Computed values

| compound | symmetry | method | hole mobility weighted by the density-of-states effective mass to the power 3/2 [cm²/Vs] | μh ⊥ c (tetragonal, trigonal or hexagonal) [cm²/Vs] |
|---|---|---|---|---|
| rhombohedral Al2S3 | R-3c, no. 167 | PBEsol, with HSE06's band energies | 180 | 46 |
| trigonal NaLiMgS2 | P3m1, no. 156 | PBEsol, with HSE06's band energies | 16 | 6 |
| rhombohedral Cs3Ag3P2 | R-3m, no. 166 | PBEsol, with HSE06's band energies | 41 | 5 |
| wurtzite BeSe | - | PBEsol, with HSE06's band energies | 130 | 390 |